Simulation summary

| formula | symmetry | case | method | remark | calculated band gap [eV] | measured |
|---|---|---|---|---|---|---|
| YCuSTe | P21/c, monoclinic | (010) face, thickness t = 7.4 Å | HSE06 | - | 1.46 | - |
| ScAgTe2O8 | Cmmm | (100) surface, 10.1 Å film | r²SCAN | - | 0.00 | - |
| NiAgCu2 intermetallic | I4/mmm, tetragonal | (100) face, thickness t = 9.3 Å | HSE06 | - | 0.00 | - |
| AlB2N2P | I-4m2, tetragonal | (100) face, thickness t = 8.9 Å | TASK | - | 1.11 | - |
| Ta2Ni3 intermetallic | P4/nmm, tetragonal | (110) face, thickness t = 6.6 Å | HSE06 | - | 0.00 | - |
| HfZrS2Se2 | Pm, monoclinic | two-dimensional crystal, 2-layer slab | vdW-DF3-opt2 | - | 0.69 | - |
| MgZrNi2 intermetallic | - | slab model of the (010) surface, ~10 Å thick, indexed on the ordered crystal's axes, outermost Mg replaced by In | BEEF-vdW | - | 0.00 | - |
| NaLiMgCoF6 | R3 | - | rVV10+U | - | 5.04 | - |
| La6ZnGa5 intermetallic | Immm, orthorhombic | - | HSEsol | - | 0.00 | - |
| WTi2O6 | - | (10-10) film, about 13 Å thick (on the ordered crystal's own axes), with Nb for the outermost Ti | HSE06 | - | 0.00 | - |
| InBNP | Cm, monoclinic | (010) face, thickness t = 6.0 Å | HSE06 | - | 1.64 | - |
| Ga2AlBAs4 | R3m, rhombohedral | - | BEEF-vdW | doubtful: the gap is so narrow that the bands may be crossed or inverted | 0.11 | - |
| CuInGeSe4 | C2, monoclinic | - | SOGGA11-X | - | 3.58 | CuInGeSe4 (tetragonal): band gap 1.26 eV |
| Sr2CaIn2As4 | C2/m | - | HSE06 | - | 0.93 | - |
| V5IrGa2 intermetallic | I4/mmm, tetragonal | - | r²SCAN+rVV10 | - | 0.00 | - |
| AgNbSe3 | Cmcm | (100) surface, 5.2 Å film | HSE06 | - | 0.00 | - |
| vanadium molybdenum silicide (VMoSi) | - | slab model of the (10-10) surface, ~12 Å thick, indexed on the ordered crystal's axes, outermost V replaced by Zr | PBEsol | - | 0.00 | - |
| Ta3NbNi4Pt4 intermetallic | Pmm2, orthorhombic | - | optB88-vdW | - | 0.00 | - |
| Cs2LiFeCl6 | - | (110) film, about 14 Å thick, with Br for the outermost Cl | HISS | - | 1.96 | - |
| barium titanate | C2/m, monoclinic | (100) face, thickness t = 12.9 Å | r²SCAN | - | 3.80 | bulk BaTiO3 (P4mm): band gap 3.1 eV (single crystal) |
| IrRhAl2 | Fm-3m | (110) surface, 10.5 Å film | r²SCAN+SOC | - | 0.00 | - |
| Sn3Se4 | C2/m | (001) surface, 12.4 Å film | HSE06 | - | 0.25 | - |
| MoIr2 intermetallic | Cmcm, orthorhombic | (010) face, thickness t = 14.3 Å | HSE06 | - | 0.00 | - |
| tantalum niobium molybdenum phosphide (TaNbMoP3) | Amm2, orthorhombic | (010) face, thickness t = 8.1 Å | PBEsol | - | 0.00 | - |
| YRh2B2C | I4/mmm, tetragonal | - | HSE06 | - | 0.00 | - |
| magnesium zirconium nitride (MgZr2N3) | Pnma, orthorhombic | - | HSEsol | - | 0.00 | - |
| titanium rhodium nitride (Ti2RhN) | R-3m, rhombohedral | (11-20) face, thickness t = 7.3 Å | HISS | - | 0.00 | - |
| NbRu2RhAl2 intermetallic | P4mm, tetragonal | (110) face, thickness t = 6.5 Å | HSE06 | - | 0.00 | - |
| beta-lead dioxide | - | (100) face, thickness t = 5.0 Å | GW (G0W0 from r²SCAN) | - | 2.22 | bulk PbO2 (β, P42/mnm): optical gap 1.7 eV |
| Zr3Zn4In2 | C2/m | (010) surface, 6.6 Å film | HSE06 | - | 0.00 | - |
| Ni3GeSi2 | - | (001) film, about 8 Å thick ({101} on the underlying tetragonal axes) | HSE12s | - | 0.00 | - |
| cesium copper gold chloride (Cs2CuAuCl6) | I4/mmm, tetragonal | - | mBJ | - | 0.43 | - |